Crystal & Space group & Case & Theory & Remark & Result \\
\hline
ThCu2Si2 & I4/mmm & La substituting for Th, 1 in 5 & r²SCAN & - & electronic density of states near the Fermi level (within about 0.4 eV) 0.248 states/eV per atom \\
Ta3Pb & Pm-3n & - & PBE & doubtful & electronic density of states near the Fermi level (within about 0.4 eV) 0.877 states/eV per atom \\
L10 TiGa & P4/mmm & - & PBEsol & - & electronic density of states near the Fermi level (within about 0.4 eV) 0.711 states/eV per atom \\
ordered Ta0.75Nb0.25C & Cmmm, No. 65 & - & r2SCAN+SOC & - & electronic density of states near the Fermi level (within about 0.4 eV) 0.313 states/eV per atom \\
NbMoS2Se2 & P-6m2, No. 187 & neutral missing Se atom, 24-atom supercell & PBE+D3(BJ) & doubtful & electronic density of states near the Fermi level (within about 0.4 eV) 0.468 states/eV per atom \\
NaLiBa6N2 & P-6m2, No. 187 & neutral missing N atom, 30-atom supercell & WC & - & electronic density of states near the Fermi level (within about 0.4 eV) 0.786 states/eV per atom \\
Hf4CN2 & I-4m2, No. 119 & - & r2SCAN+D3(BJ)-ATM & - & electronic density of states near the Fermi level (within about 0.4 eV) 0.470 states/eV per atom \\
HfTi2N3 & I4/mmm & Zr substituting for Hf, 1 in 5 & r²SCAN & - & electronic density of states near the Fermi level (within about 0.4 eV) 0.382 states/eV per atom \\
Si3CGe2 & P3m1, No. 156 & neutral C on the Ge site (site 1 of 2), 24-atom supercell & r²SCAN & - & electronic density of states near the Fermi level (within about 0.4 eV) 0.105 states/eV per atom \\
Ta2NbP3 & C2 & - & r2SCAN+D3(BJ) & - & electronic density of states near the Fermi level (within about 0.4 eV) 0.192 states/eV per atom \\
BaHfAl4 & F-43m & Ti substituting for Hf, 1 in 4 & AM05 & - & electronic density of states near the Fermi level (within about 0.4 eV) 0.659 states/eV per atom; M_tot per cell 0.001 μ_B; largest single-site spin moment (m_max) 0.001 μ_B \\
GeSiCSn & P3m1, No. 156 & neutral missing Sn atom (site 2 of 3), 36-atom supercell & PBE & - & electronic density of states near the Fermi level (within about 0.4 eV) 0.136 states/eV per atom \\